Q: What does DFT (r2SCAN) give for FeMo5Nb6 (space group Immm)?
A: The largest spin magnetic moment in an atom-centered sphere is 2.19 Bohr magnetons.

Q: What does DFT (r2SCAN) give for the 193Ir Mössbauer spectrum of Zn3AuIrNiZr3 (space group P-6)?
A: The iridium isomer shift referenced to metallic iridium is 1.95 mm/s.

Task: estimate the DFT (r2SCAN) result for ZnNi3 (space group C2/m).
Answer: Fermi-level DOS projected onto Ni 3d orbitals (per eV per Ni atom) 1.04 and Fermi-level DOS projected onto Zn 3d orbitals (per eV per Zn atom) 0.012

Task: estimate the r2SCAN+rVV10 result for TcLiKBr6 (space group P-31c).
Answer: zz component of the K electric-field-gradient tensor in its principal axis system -0.86 ×10²¹ V/m², η of the EFG at K 0.00, K quadrupolar coupling constant C_Q (absolute value) 1.26 MHz, highest NQR transition frequency for K 0.629 MHz, zz component of the Li electric-field-gradient tensor in its principal axis system 0.011 ×10²¹ V/m² and η of the EFG at Li 0.02

Q: What does DFT (r2SCAN) give for Rh4La2As3P (space group P-4m2)?
A: The largest spin magnetic moment in an atom-centered sphere is 0.30 Bohr magnetons.

Q: What does hybrid DFT (HSE06) give for Nb3YBa4O12 (space group Im-3m)?
A: The computed energy gap is 0.00 eV.

Task: estimate the r2SCAN+rVV10 shifted to the HSE06 gap result for LuLiP2S6 (space group C2/c).
Answer: refractive index at 38° from [001] at a wavelength of 589 nm 2.27, refractive index at 589 nm in a direction 42° from the a axis 2.36 and n (E ∥ b, λ = 589 nm) 2.43

Q: What does r2SCAN+U give for WFeCa2O6 (space group P-1)?
A: The largest spin magnetic moment in an atom-centered sphere is 3.43 Bohr magnetons.

Q: What does DFT (r2SCAN) give for Ca3Al2(SeO3)6 (space group R-3c)?
A: The ΔE_hull is 0.0 meV/atom, the cohesive energy is 4.65 eV per atom and the ρ_calc is 3.96 g cm⁻³.

Q: What does DFT (r2SCAN) give for skutterudite Os4ThAs12?
A: The m_e* is 1.00 mₑ.

Q: What does DFT (r2SCAN) give for SnMgTb (space group I4/mmm)?
A: The real part of the dielectric constant at a wavelength of 633 nm is 6.3 and the imaginary part of the dielectric constant at a wavelength of 633 nm is 15.

Task: estimate the DFT (r2SCAN) result for PtRhYCa (space group P4mm).
Answer: modulus of rigidity (G) 34.2 GPa, E-modulus 90.8 GPa, Poisson's ratio (μ) 0.33, ρ_calc 8.64 g cm⁻³, bulk modulus B 87.8 GPa and A^U 0.44